Simulation summary

Within DFT (r2SCAN), PdPbBi (space group F-43m) is found to have a net magnetic moment of 0.00 μB per atom.